Computed values

At the transition-state theory on rev-vdW-DF2//r²SCAN+rVV10 level, the reaction FC6H4NH2 → C6H5FN* + H* (by N-H scission, opening one of the surface's Si-O bonds) on amorphous SiO2 with 4.1 OH per nm² (1.45 nm² cell, gas at 10 Pa) (remark: this method missed its lab check on sticking probabilities; one patch of a glass that a learned potential made; the product can fall back, so it assumes a further step that takes 1 s; the slab has a lower form; with estimated vibrations) shows a log10 of the net rate per site in s⁻¹ at 150 °C, for this reaction in the absence of competing ones of -11.1, a log10 of the net rate per site in s⁻¹ at 250 °C, for this reaction in the absence of competing ones of -11.6, a log10 of the net rate per site in s⁻¹ at 350 °C, for this reaction in the absence of competing ones of -12.0 and a log10 of the net rate per site in s⁻¹ at 450 °C, for this reaction in the absence of competing ones of -12.4.